[PET-OMAD-S (machine-learned potential)] D022 InPd₃, +2% isotropic strain within the (110) plane: strain energy = 7.642 meV atom⁻¹, mean biaxial stress (tension positive) = 3.902 GPa
[r2SCAN] Al₂RhRu₂Ti (Cmmm, no. 65) (remark: without LO-TO splitting): highest Γ-point phonon frequency = 348 cm^-1
[r2SCAN] TlRb₂I₃ (Immm, no. 71), +1.5% isotropic strain within the (001) plane: atomic volume = 49.1 A^3/atom
[HSE06] AuRhTi (C2/c, no. 15): calculated bandgap energy = 0.00 eV
[r2SCAN] Ca3BrCl5 (Amm2): atomic volume = 24.6 A^3/atom
[r2SCAN] TiAgZnCd (P4mm), on the lattice of TiAgZnIn: phonon-limited basal-plane resistivity at 300 K = 20.40 μΩ·cm, phonon contribution to the c-axis resistivity at 300 K = 23.90 μΩ·cm, λ = 0.377, electron MFP at 300 K = 5.559 nm
[PET-OMAD-S (machine-learned potential)] AlInZr₂ (P4/mmm, no. 123) (remark: without LO-TO splitting): highest Γ-point phonon frequency = 320 cm^-1
[SOGGA] TaPtAl (I4mm): calculated bandgap energy = 0.00 eV
[r2SCAN] InAlGaB₂N₅ (Cm, no. 8): εs = 17.6
[PBEsol] Ac₃O₄Br (P4/mmm, no. 123): heat of formation = -3.25 eV/atom
[r2SCAN] Ru3Co2Al5 (P4/mmm) (remark: doubtful: the k-mesh, or the interpolation on it, may be too coarse): average DOS within approximately ±0.2 eV of the Fermi level = 0.577 states/eV per atom
[r2SCAN] K₃Br₂Cl (Cmcm, no. 63): lowest zone-center optical phonon frequency (negative if imaginary) = 62.00 cm^-1, average high-frequency dielectric constant = 2.383, directionally averaged long-wavelength refractive index = 1.544